First-principles data

Calculations on ZrTi5Pt4Ni2 (Pm) with GGA-PBEsol yield an average volume per atom of 15.4 Å^3/atom. Calculations on the point defect P(Te) (site 3 of 6) in trigonal MgHg2Te3 (P3m1) (1 out of 18) with r²SCAN yield a lattice constant a of 4.591 Å, a lattice parameter c of 22.48 Å, a mean distance between the dopant and its 4 nearest neighbours of 2.491 Å and a ΔV/V (per-atom volumes) of -2.033 %.